Calculated properties

formula & symmetry & system & method & theoretical electronic band gap [eV] & experiment \\
\hline
CuPt-ordered In$_{0.5}$Al$_{0.5}$P & #160 & (0001) plane strained biaxially by -3%, remaining dimensions unchanged & HSE06 hybrid DFT & 1.77 & In0.5Al0.5P (alloy, F-43m): smallest direct gap = 2.61 eV (film, 6e+17 carriers per cm³, p-type cladding layer in laser structure, photoreflectance) \\
RhSbSe & #198 & - & DD-r2SCANH+SOC & 1.04 & - \\
macedonite (PbTiO$_3$) & - & (110) biaxial strain, ε = +3% & r2SCANh & 2.88 & - \\
MgGd$_3$O & #166 & - & HISS & 0.00 & - \\